Formula & Case & Functional & Remark & BE(Br 3d5/2) + Φ(adsorbate-free surface) − BE(Br 3d5/2, Br bonded to Si in SiBr4 gas) [eV] & Br 3d5/2 BE shift, initial-state part (adsorbate-free surface WF added, reference: Br bonded to Si in gas-phase SiBr4) [eV] & Br 3d5/2 BE shift due to final-state effects, referenced to Br bound to Si in SiBr4 vapor (WF of the adsorbate-free surface added to the BE) [eV] \\
\hline
bare (100) face of TiN & Br atom (bonded to Ti of the surface) of reacted SiBr4 (split into Br3Si (on Ti) and Br (on Ti)), adsorbed at a surface density of 0.86 × 10¹⁴ per cm² & r²SCAN ΔSCF on r²SCAN+rVV10 geometries & not checked against measurements; other products may be lower & -5.50 & -3.26 & -2.24 \\
Ir(111), with a quarter layer of O in fcc hollows (2×2) & Br atom (bonded to 3 Ir of the surface; Br-surface Ir 2.60 to 2.62 Å) of reacted SiBr4 (split into Br2Si (on Ir and O) and 2 × Br (on Ir)), coverage 0.98 per nm² & r²SCAN ΔSCF on r²SCAN+rVV10 geometries & not checked against measurements; other products may be lower & -1.84 & 1.49 & -3.33 \\